DFT results

Crystal; Symmetry; Case; Functional; Remark; Surface formation energy [J m-2]
La6Ni6P16S; R3m; (11-20) surface, no spin; DFT (r2SCAN); perhaps lowered by a distortion; 1.04
tetragonal YBiTe; P4/nmm; (110) surface plane; r2SCAN+rVV10; -; 0.67
Be4Pd2Se5S; P-4m2; (201) surface; DFT (r2SCAN); may be polar; 0.70
tetragonal LuScH2O2; P-4m2; (101) surface plane; DFT (r2SCAN); may be polar; 1.15
HfTaCo; P4/mbm; (310) surface, no spin; DFT (r2SCAN); -; 2.38
Tl2Sn2TeS4; C2/c; (110) surface; r2SCAN+rVV10; -; 0.32
monoclinic Cs4BeBiAs; P21/m; (001) surface plane; r2SCAN+rVV10; -; 0.18
monoclinic Na2BiInSe4; P2/c; (010) surface plane; DFT (r2SCAN); perhaps lowered by a distortion; 0.23
LiIn2GaF6; Fm-3m; (111) surface; DFT (r2SCAN); may be polar; 0.35
cubic Bi3Rh3O11; Pn-3; (110) surface plane; DFT (r2SCAN); -; 1.18
hexagonal Ba3Ir2O9; P-6m2; (10-11) surface plane; DFT (r2SCAN); may be polar; 0.68
monoclinic Ca2Si5N8; Cc; (11-2) surface plane; DFT (r2SCAN); may be polar; 2.13
tetragonal BaLa2Se4; I-42d; (100) surface plane; DFT (r2SCAN); -; 0.60
hexagonal YGaO3; P63cm; (10-10) surface plane; DFT (r2SCAN); -; 1.10
trigonal ordered Sr0.5Ca0.5In2As2; P-3m1; (10-10) surface plane; DFT (r2SCAN); -; 0.65
rhombohedral TlSiTe3; R-3; (10-17) surface plane; DFT (r2SCAN); -; 0.10
rhombohedral CdSnI6; R3; (11-26) surface plane; r2SCAN+rVV10; -; 0.21
(SF3)(BF4); I-42m; (110) surface; DFT (r2SCAN); -; 0.03
InAlO3; R3c; (01-12) surface; DFT (r2SCAN); may be polar; 1.68
cubic SiPF7; P213; (210) surface plane; r2SCAN+rVV10; -; 0.10
monoclinic ordered Cd0.375Zn0.625Br2; C2; (110) surface plane; r2SCAN+rVV10; may be polar; 0.37
rhombohedral NF3; R3m; (12-32) surface plane; r2SCAN+rVV10; -; 0.07
orthorhombic In4P2Te3; Imm2; (011) surface plane; r2SCAN+rVV10; -; 0.58
monoclinic Cs2Te2S; Cc; (10-1) surface plane; r2SCAN+rVV10; -; 0.29
monoclinic YSb3Se6; P21/m; (100) surface plane; DFT (r2SCAN); -; 0.14
rhombohedral NaY2MgIrH12; R3m; (11-20) surface plane; DFT (r2SCAN); -; 0.34
triclinic Ca2ScTaO6; P-1; (10-1) surface plane; DFT (r2SCAN); -; 1.44
BeSi7B55As7; P1; (100) surface; r2SCAN+rVV10; -; 2.76
orthorhombic Cs2WO3(SeO3); Pnma; (001) surface plane; DFT (r2SCAN); -; 0.20
tetragonal Mn3Cu2As3; I4/mmm; (001) surface plane; DFT (r2SCAN); -; 0.61
tetragonal ZnInAlGeSb4; I-4; (110) surface plane; DFT (r2SCAN); -; 0.55
rhombohedral Sc2HfB4N; R-3m; (0001) surface plane; DFT (r2SCAN); -; 3.34